DFT results

Q: What does DFT (r2SCAN) give for ScHfPd6 in P4/mmm?
A: The volume per atom is 15.7 Å^3/atom.

Q: What does DFT (r2SCAN) give for Zr3NiIrPdAl3 in P-6?
A: The λ_dip (reflectance) is 650 nm and the reflectance at the dip minimum is 54 %.

Q: What does DFT (r2SCAN) give for La₃NbO₇ in C222₁, no. 20?
A: The mass per unit volume is 6.14 g/cm³.

Task: estimate the DFT (r2SCAN) result for Mg₅Pd₂Sn₂ in Cmce, no. 64.
Answer: electron occupation of the 4d subshell per palladium atom 9.7, centre of gravity of the occupied Pd 4d states with respect to the Fermi energy -3.56 eV, electron occupation of the 5s subshell per tin atom 1.7, centre of gravity of the occupied Sn 5s states with respect to the Fermi energy -7.00 eV, electron occupation of the 5p subshell per tin atom 3.3 and centre of gravity of the occupied Sn 5p states with respect to the Fermi energy -2.57 eV

Q: What does DFT (r2SCAN) give for GeS₂Ta in P6₃/mmc, no. 194?
A: The λ_dip (reflectance) is 460 nm and the reflectance at the dip minimum is 35 %.

Q: What does DFT (r2SCAN) give for MoPdTi₄ in P4/mmm, no. 123?
A: The interband contribution to ε_2 at 3 eV is 15 and the interband contribution to ε_2 at 5 eV is 11.

Task: estimate the r2SCAN+U result for MnP3O9 in P-1.
Answer: Weiss temperature -16 K

Task: estimate the DFT (r2SCAN) result for PdAu2Zn6 in Immm.
Answer: electron occupation of the 4d subshell per palladium atom 9.6, centre of gravity of the occupied Pd 4d states with respect to the Fermi energy -3.15 eV, electron occupation of the 5d subshell per gold atom 9.8, centre of gravity of the occupied Au 5d states with respect to the Fermi energy -5.00 eV, electron occupation of the 3d subshell per zinc atom 10 and centre of gravity of the occupied Zn 3d states with respect to the Fermi energy -7.47 eV